Computed values

| formula | symmetry | theory | bulk elastic modulus [GPa] |
|---|---|---|---|
| Pb5GeTe6 | C2/m | GFN1-xTB (tight binding) | 94 |
| PtMgLiAs | F-43m | PET-MAD-S 1.6 (machine-learned potential) | 82 |